{"formula": "Ag3Ga5", "sg": "Amm2, no. 38", "xc": "PET-OMat-S (machine-learned potential)", "volume [Å³/atom]": 18}
{"formula": "Ba3Sc2O6", "sg": "I4/mmm", "xc": "MACE-MPA-0 (machine-learned potential)", "bulk modulus [GPa]": 94}